Simulation summary

formula; symmetry; case; method; result
Ti6GeSb; Pm-3; -; MACE-MPA-0 (machine-learned potential); "Voigt–Reuss–Hill shear modulus 53.57 GPa; E_Hill 140.4 GPa; elastic tensor component C11 209.7 GPa; elastic tensor component C12 79.99 GPa; elastic tensor component C44 47.15 GPa; VRH Poisson's ratio 0.310"
Sr3PbCu2O6; P-1; P-1 ordering, 44% unlike pairs; r2SCAN; "Voigt–Reuss–Hill shear modulus 51.15 GPa; E_Hill 132.4 GPa; ω_max(Γ) of the simulation cell 514.6 1/cm; configurational energy (C2 ordering taken as zero) 9.920 meV/atom; VRH Poisson's ratio 0.294; longitudinal sound speed in the polycrystalline material 5.173 km s⁻¹"
InAlTe2; I4/mcm; -; PET-OMAD-S (machine-learned potential); "Voigt–Reuss–Hill shear modulus 16.41 GPa; E_Hill 40.78 GPa; elastic tensor component C11 39.97 GPa; elastic tensor component C12 13.51 GPa; elastic tensor component C13 18.02 GPa; elastic tensor component C33 66.92 GPa"
Ca2BO3F; R-3c; -; PET-OMat-S (machine-learned potential); "Voigt–Reuss–Hill shear modulus 8.52 GPa; E_Hill 24.25 GPa; elastic tensor component C11 78.17 GPa; elastic tensor component C12 39.69 GPa; elastic tensor component C13 41.71 GPa; elastic tensor component C33 69.35 GPa"
Li3AgLu4Se8; P-3m1; -; PET-OMat-S (machine-learned potential); "Voigt–Reuss–Hill shear modulus 21.78 GPa; E_Hill 56.33 GPa; elastic tensor component C11 96.23 GPa; elastic tensor component C12 32.20 GPa; elastic tensor component C13 18.97 GPa; elastic tensor component C33 80.17 GPa"
V9S8; P1; -; PET-OMat-S (machine-learned potential); "Voigt–Reuss–Hill shear modulus 64.90 GPa; E_Hill 161.7 GPa; VRH Poisson's ratio 0.246; longitudinal sound speed in the polycrystalline material 6.432 km s⁻¹; speed of sound (shear waves, polycrystal) 3.734 km s⁻¹; θD from the mean sound velocity 500.1 K"
CaCoS2O8; C2/m; -; MACE-MPA-0 (machine-learned potential); "Voigt–Reuss–Hill shear modulus 29.94 GPa; E_Hill 76.28 GPa; VRH Poisson's ratio 0.274; longitudinal sound speed in the polycrystalline material 5.570 km s⁻¹; speed of sound (shear waves, polycrystal) 3.108 km s⁻¹; θD from the mean sound velocity 438.2 K"
HfTiZr4In4; P4/m; -; PET-OMat-S (machine-learned potential); "Voigt–Reuss–Hill shear modulus 54.12 GPa; E_Hill 136.3 GPa; elastic tensor component C11 159.0 GPa; elastic tensor component C12 56.93 GPa; elastic tensor component C13 74.69 GPa; elastic tensor component C33 122.0 GPa"